{"formula": "Ga2AsSb", "sg": "P3m1", "case": "at 6 GPa", "xc": "r²SCAN", "volume [Å³/atom]": 23.7}
{"formula": "Au2CdSiSeTe3", "sg": "Cm", "xc": "SevenNet-l3i5 (machine-learned potential)", "volume [Å³/atom]": 30.7}